{"compound": "As2Te3 (arsenic telluride)", "space_group": "C2, no. 5", "expt.": "As2Te3 (C2/m): formation enthalpy -9 kcal/mol (298 K)", "method": "r2SCAN+rVV10", "formation energy from the elements [eV atom⁻¹]": 0.0}
{"compound": "Mg3Cr2F12", "space_group": "P2_12_12, no. 18", "method": "r2SCAN", "mean atomic volume [Å^3/atom]": 11}
{"compound": "PbMn4O7(SeO3)", "space_group": "P1, no. 1", "method": "r2SCAN+U+rVV10", "exfoliation energy per unit area [meV Å⁻²]": 28.3, "non-dispersion part of the exfoliation energy [meV Å⁻²]": 13.5}
{"compound": "LiCu5As2S8", "space_group": "Pm, no. 6", "method": "r2SCAN", "crystal density [g cm⁻³]": 4.12, "energy above the lowest-energy combination of other phases [meV/atom]": 20, "E_coh per atom [eV atom⁻¹]": 3.54}
{"compound": "NaLi2Ti8Ga9", "space_group": "P4/nmm, no. 129", "method": "r2SCAN+rVV10", "mean atomic volume [Å^3/atom]": 17}
{"compound": "Ni2GaGe2", "space_group": "P-3m1, no. 164", "system": "He in an interstitial position", "method": "r2SCAN", "remark": "in a cell of 15 atoms", "He–host binding energy for a single guest atom [eV]": -1.30, "ΔV on adding one He atom [Å³]": 6.1}
{"compound": "Cd3BeO4", "space_group": "P-43n", "method": "r2SCAN", "shear modulus [GPa]": 27, "Young modulus [GPa]": 77}
{"compound": "Rb2VSe3", "space_group": "C2/m, no. 12", "system": "(11-2) surface plane", "method": "r2SCAN+rVV10", "remark": "perhaps lowered by a distortion", "surface energy σ [J/m^2]": 0.3}